{"compound": "Co9Ir5", "space_group": "P3m1", "system": "point defect Ni_Ir (site 5 of 5), Ni doping level: 6.67%", "method": "GGA-PBEsol", "density of states within about 0.4 eV of the Fermi level [states/eV per atom]": 1.207, "spin polarisation near the Fermi level [%]": -8.92, "net spin moment of the cell [μB]": 45.71, "largest spin moment on one atom [μB]": 1.709}
{"compound": "BGeNb2", "space_group": "P63/mmc", "system": "neutral point defect Ge_B, 32-atom supercell, elemental reference states", "method": "GGA-PBEsol", "remark": "doubtful", "formation energy [eV]": 2.53}